First-principles data

In2ZrBr6 (Fm-3m); HSE06; calculated minimum vertical gap between the valence and conduction bands 3.57 eV
RbBiF6 (Fm-3m); HSE06; calculated minimum vertical gap between the valence and conduction bands 5.72 eV
RhVO4 (Cm); HSE06; calculated minimum vertical gap between the valence and conduction bands 1.27 eV
Mg4Te3S (I-42m); HSEsol; calculated minimum vertical gap between the valence and conduction bands 2.99 eV; calculated density 3.55 g cm⁻³; ΔE vs. competing phases 38 meV per atom
KSnSbI6 (P312); HSE06; calculated minimum vertical gap between the valence and conduction bands 2.59 eV
GaAlTe2 (Cm); HSE06; calculated minimum vertical gap between the valence and conduction bands 2.04 eV
NaBaLa3O6 (R-3c); r²SCANh; calculated minimum vertical gap between the valence and conduction bands 4.76 eV; calculated density 6.52 g cm⁻³
Rb2SiAs2 (Ibam); HSEsol; calculated minimum vertical gap between the valence and conduction bands 2.12 eV; calculated density 3.68 g cm⁻³
Ni5O6 (C2/m); r²SCAN+U; calculated minimum vertical gap between the valence and conduction bands 1.04 eV
Tl3TaSe4 (I-43m); HSE06; calculated minimum vertical gap between the valence and conduction bands 2.91 eV
Cs2BaSnI6 (P4/mmm); HSEsol; calculated minimum vertical gap between the valence and conduction bands 2.03 eV; calculated density 4.04 g cm⁻³
BaSr4O5 (I4/m); HSEsol; calculated minimum vertical gap between the valence and conduction bands 3.88 eV; calculated density 5.42 g cm⁻³; ΔE vs. competing phases 19 meV per atom